Compound  Symmetry  Case  Functional  Remark  Result
WSi₂  I4/mmm  isolated 1.95 nm thick (001) slab, 15-atomic-layer slab, Si-terminated on both sides, unrelaxed spacing of 1.29 Å to the subsurface W layer  r²SCAN  not checked against measurements  energy per atom relative to the bulk crystal at 0 K 0.230 eV/atom; surface excess energy based on nominal area at 0 K 2.68 J/m²
gas-phase reaction MoOCl4 + HOSiH2OSiH2OH → MoO(OSiH2OSiH2OH)Cl3 + HCl  -  path: proton relay through the neighboring OH; second reactant: a molecular model of a pair of neighbouring silanols; surface modeled: silica  transition-state theory with Eckart tunneling on ωB97M-V//ωB97X-D3(BJ)  not checked against measurements; the direct proton transfer may be lower  common logarithm of the limiting high-pressure reaction probability per collision at 100 °C -7.9; common logarithm of the limiting high-pressure reaction probability per collision at 200 °C -7.9; common logarithm of the limiting high-pressure reaction probability per collision at 300 °C -7.8; common logarithm of the limiting high-pressure reaction probability per collision at 400 °C -7.7
gaseous Fe(triaz)3  -  triaz: 1,3-diisopropyltriazenido  ωB97M-V//PBE0-D3(BJ)  a ground state's spin is unsure  spin multiplicity of the ground state 2
electron-induced heterolytic cleavage of an isolated InOF molecule into F⁻ and the ion–neutral complex InO⁺  -  -  ωB97M-V//ωB97X-D3(BJ)  not checked against measurements  thermochemical threshold at 0 K 9.45 eV